[r2SCAN+U] LiFeF4 (space group I-4): maximum local magnetic moment = 3.88 μ_B, magnetization = 0.00 T, energy of the lowest non-ferromagnetic order relative to the ferromagnetic state = 0.0 meV per magnetic atom
[DFT (r2SCAN)] FeV3S6 (space group P6_322): mean atomic volume = 16.3 Å3/atom